Calculated properties

| crystal | space group | case | functional | remark | result |
|---|---|---|---|---|---|
| a-InGaZnO (In:Ga:Zn = 5:1:6) | - | O atom (of a hydroxyl; neighbours Zn at 2.03 Å (which has 6 O), In at 2.16 Å (5 O); H at 0.968 Å; 0.97 Å from the defect) at interstitial H (charge -1; as a hydroxyl; nearest metals Zn at 2.5 Å, In at 2.6 Å, In at 2.6 Å, Ga at 2.7 Å and Zn at 2.9 Å) | HSE06 ΔSCF on r2SCAN geometries | a learned potential made the glass; it may ionize in a larger cell; metals trap two of the electrons, and in HSE06 such forms are almost never as stable as charge +1; without the cell's charged background, about 0.2 eV higher per unit of positive charge | XPS chemical shift ΔE_b of the O 1s level relative to its mean in the defect-free film 0.47 eV |
| ZrO₂ (T phase, P42/nmc symmetry) | - | epitaxially strained to the (011) plane of the polar phase at -1% biaxial strain, in its own lowest-energy orientation | r2SCAN | not checked against measurements | pseudocubic lattice parameter, shortest axis 5.081 Å; length of the middle pseudocubic axis 5.081 Å; maximum pseudocubic lattice parameter 5.233 Å |
| 2-atom Pt cluster on Ru(0001), with a full layer of H in fcc hollows | - | lowest-energy structure found, surface reactions included | RPBE | the same calculation in r2SCAN+rVV10 missed its lab check; it reacts with the surface, and a lower structure may well be missing | energy per atom to break the cluster up completely into isolated adatoms on the surface 0.59 eV; energy per metal atom referenced to the bulk phase of the metal 0.49 eV; mean adsorption energy per atom relative to free atoms (positive = exothermic) 4.34 eV |
| As_Co in CoAl(110) (Al/Co-terminated, site depth 4.1 Å) | - | - | RPBE on rescaled rev-vdW-DF2 geometries | the same calculation in rev-vdW-DF2 missed its lab check on pure metals | E_sub (As from AsH₃(g) − 3/2 H₂(g), Co to FM bulk Co) 2.56 eV |
| monoclinic (P21/c) HfO2 with Te on 3.12% of the cation sites | - | stress-free, one quasi-random Hf31TeO64 cell | r2SCAN+rVV10 | - | average AIM (Bader) charge of Te 2.50 e; average AIM (Bader) charge of Hf 2.72 e; average AIM (Bader) charge of O -1.36 e |
| otherwise H-covered Si(001)-2×1 with rebonded SB steps | - | reaction AsH2C(CH3)3(g) → AsHC(CH3)3* + H* (dissociative adsorption) at the two atoms of the upper terrace's last dimer (bare Si and bare Si), 4.73 nm² cell | r2SCAN+rVV10 | - | d(As–Si) at the TS (bond formed) 2.39 Å; d(H–Si) at the TS (bond formed) 2.28 Å; TS bond length of the As–H bond that is cleaved 1.61 Å; lower bound on the imaginary frequency of the transition state 716 cm-1 |
| Ge–Sb pair (neutral atoms, isolated) | - | best candidate found for the electronic ground state | scalar-relativistic r2SCAN | - | HOMO eigenvalue at an interatomic distance of 0.7 Å -2.35 eV; HOMO eigenvalue at an interatomic distance of 0.8 Å -2.09 eV; HOMO eigenvalue at an interatomic distance of 0.9 Å -2.31 eV; HOMO eigenvalue at an interatomic distance of 1 Å -2.74 eV; HOMO eigenvalue at an interatomic distance of 1.1 Å -3.24 eV; HOMO eigenvalue at an interatomic distance of 1.2 Å -3.74 eV |
| non-crystalline Ta₂O₅ | - | reaction Ta-O + H2 → Ta-H + H-O of one molecule with one Ta-O bond, at one 1.98 Å bond picked for a low transition state and for a low product, with the attacked Ta bonded to 5 O, and the leaving O to 2 Ta at an angle of 105° to the bond, with the molecule beside it, before it reacts | r2SCAN+rVV10 | a learned potential made the glass | atoms-in-molecules (AIM) charge on the Ta undergoing attack 2.93 e; Bader charge on the leaving O atom -1.17 e; q_Bader(attacking H of the molecule) -0.03 e; net atomic charge of the transferred H from Bader analysis 0.05 e |
| 4H-SiC (0001̄) surface with all dangling bonds capped by H | - | reaction SiHCl(g) + H* → SiH2Cl* (insertion in a surface bond) at a surface C atom, 0.98 nm² supercell | HSE06-D3(BJ)//r2SCAN+rVV10 | not checked against measurements | transition-state energy relative to the adsorbed state 1.01 eV; saddle-point energy relative to the separated reactants 0.47 eV; reverse barrier 3.23 eV; overall activation energy, largest rise from any state to a later one 1.01 eV |
| amorphous Si₂N₂O (1.7 NH₂/nm², 3.4 OH/nm², 3.4 NH/nm²) | - | reaction O-H* + HfCl4 → O-HfCl3* + HCl, 1.18 nm² supercell, gas pressure 10 Pa | transition-state theory on r2SCAN+rVV10 | this method missed its lab check on sticking probabilities; its edge-sharing tetrahedra may be unusually reactive; one patch of a glass that a learned potential made; the saddle may be that of another motion; the slab has a lower form | log10 of the fraction of impinging molecules that react at 250 °C 0.0 |
| polar orthorhombic (Pca21) HfO2 with Gd on 6.25% of the cation sites and compensating vacancies on 1.56% of the O sites | - | (001) film at +1% biaxial strain, one quasi-random Hf30Gd2O63 cell, single domain, axis 1 the long one and 3 along the polarization as counted from fluorite | PBEsol | not checked against measurements | stiffness coefficient C11 319 GPa; stiffness coefficient C22 366 GPa; stiffness coefficient C33 355 GPa; stiffness coefficient C23 117 GPa; stiffness coefficient C13 99 GPa; stiffness coefficient C12 118 GPa |
| beta-Si₃N₄ | - | P-on-Si substitution next to a P-on-Si substitution (P_Si–P_Si), charge -2, C1 symmetry, local vibrational mode: the highest of 4 found about its light atoms, mainly a stretch of N-P | HSE06 at r2SCAN's lattice | further local modes may be missing | harm. freq. 1303 cm-1 |
| a-InGaZnO (In:Ga:Zn = 4:2:3) | - | In atom (bonded to 6 O; 3.14 Å from the defect) at an O vacancy (charge 0; the missing O was bonded to 4 In; nearest metals In at 2.2 Å, In at 2.2 Å, In at 2.4 Å, In at 2.4 Å and In at 3.1 Å) | HSE06 on r2SCAN geometries | such values missed their lab check, which had only other elements; a learned potential made the glass | ¹¹⁵In NMR quadrupolar coupling parameter C_Q 178 MHz |
| silanol-terminated SiO₂(101) in the α-cristobalite structure, α_OH = 4.9 OH/nm² (single silanols only) | - | reaction O-H* + Ir(EtCp)(cod) → O-Ir(cod)* + EtCpH (first ligand exchange; cod = 1,5-cyclooctadiene), 1.63 nm² supercell | r2SCAN+rVV10 | the saddle may be that of another motion | difference in zero-point energy between the transition state and the adsorbed state -0.05 eV; difference in zero-point energy between the transition state and the separated reactants -0.04 eV |
| amorphous In2O3 | - | O atom (bonded to 4 In; 2.67 Å from the defect) at an O vacancy holding two H (charge 0; as two H on metals; the missing O was bonded to 4 In; nearest metals In at 1.8 Å, In at 2.4 Å, In at 2.5 Å, In at 3.1 Å and In at 3.7 Å) | r2SCAN | not checked against measurements; a learned potential made the glass; with the core hole its sign may differ | initial-state oxygen 1s core-electron binding energy minus its mean value in the film without defects -0.62 eV; initial-state O 1s core-level binding energy shift relative to the same atom in the defect-free structure 0.11 eV |
| amorphous SiO₂ (OH/Si = 1/6, modeled as Si₃₆O₇₅H₆) | - | one He atom, saddle-point configuration at one amorphous cell's Si7O7 ring bottleneck, nearest atom 2.19 Å from the center in the gas-free matrix, minimum penetrant–matrix distance He–O 2.42 Å | r2SCAN+rVV10 | the glass is a bond-switching model | atoms-in-molecules (AIM) charge on helium -0.02 e; maximum atomic displacement of the glass 0.25 Å; energy cost of deforming the glass 0.05 eV |
| a free-standing (001) film of 6 cation layers cut from β (C2/m) Ga2O3 | - | indexed on a 12.2 × 3.0 × 5.8 Å cell, at -2% biaxial strain, bare | LDA on r2SCAN+rVV10 geometries | not checked against measurements | surface energy per unit area (mean of both faces, relative to the equally strained crystal) 1.9 J/m²; energy relative to the bulk β (C2/m) phase without strain 362.4 meV per cation; energy of the equally strained crystal that it was cut from relative to the bulk β (C2/m) phase without strain 5.7 meV per cation; size of the vacuum-level shift from one face to the other 0.00 eV |
| gaseous In(OMe)3 | - | name: trimethoxoindium | ωB97X-D3(BJ) | - | r(In-O) (center to ligand) 1.967 Å; O–In–O interatomic angle 120 ° |
| indium nitride InN | P6₃mc | c-type screw dislocation threading along [0001], Burgers vector b = [0001], ξ ∥ [0001], most stable core structure found, periodic dipole array, core–core distance 20 Å | HSE06 on r2SCAN geometries | not checked against measurements; the cell has little or no gap, so it may not be converged; a split core, whose energy depends on the cell | dislocation energy per unit length, including core and elastic contributions 2.379 eV/Å |
| a-InGaZnO₄ (cooling rate 270 K/ps) | - | H on metal at an O vacancy holding two H (charge 0) | LAK on r2SCAN geometries | such values missed their lab check, which had only other elements; a learned potential made the glass; some sites include a lasting rearrangement of the glass | magnitude of the ²H NQCC C_Q, 16-site average 0.072 MHz; smallest ²H NMR quadrupolar coupling magnitude C_Q in a set of 16 sites 0.038 MHz; max abs(C_Q) for ²H over 16 sites 0.105 MHz; 1σ spread in the magnitude of C_Q(²H) across 16 sites 0.016 MHz; size of the quadrupole coupling C_Q of ²H (mean over the 4 sites where it's bonded to 1 Ga and 1 Zn) 0.075 MHz; size of the quadrupole coupling C_Q of ²H (mean over the 3 sites where it's bonded to 1 In and 1 Ga) 0.078 MHz |
| gaseous Mn(O2CH)⁻ | - | sextet, anion of: (formato)manganese | ωB97X-D3(BJ) | - | zero-point energy 0.613 eV; lowest harmonic vibrational frequency 72 cm-1; highest ν_harm 2890 cm-1 |
| near-interface Ga dangling bond with three N back-bonds at SiO₂ on both polar faces of Al₀.₂₅Ga₀.₇₅N | - | 0.6 Å into the Al0.25Ga0.75N from interface 1, the metal face, (0001), of Al0.25Ga0.75N against SiO2, total charge +1, reaction: Ga-H + H on an anion → bare Ga + H2 | r2SCAN | one path at one site in one model; the reactants have a lower arrangement; not checked against measurements | forward activation energy 0.23 eV; energy of reaction (final minus initial state) 0.02 eV |
| O_i in a-In-Ga-Zn-O (In:Ga:Zn = 1:1:4) | - | at a site where it rests at charge 0 as a peroxide ion, with O bonded to Zn at 1.94 Å, Zn at 2.02 Å, Zn at 2.26 Å, and O bonded to In at 2.11 Å, In at 2.19 Å | HSE06 | a learned potential made the glass; not checked against measurements, and a related check on crystals missed; a single hole may be bound too weakly; one site in one model | (0/-) acceptor level below the conduction band -0.06 eV; (-/2-) double acceptor level below the conduction band 1.60 eV; (0/-) acceptor level above the valence band 2.42 eV; (-/2-) double acceptor level above the valence band 0.75 eV |
| the aqueous cleavage of the Si-N bond of SiF-NH at a corner of the cage Si4(NH)6, whose other corners bear H (a cluster model of silicon nitride) by water | - | 3 further explicit waters, in pure water, associative path | ωB97M-V/C-PCM//B3LYP-D4 | this method missed its lab check; the change with temperature is unreliable; ωB97M-V's Si-N barriers are far below those from measured etch rates | log10 k (Eyring, per bond, k in s⁻¹, 80 °C, pure water) -1.8; log10 k (Eyring, per bond, k in s⁻¹, 160 °C, pure water) -0.8 |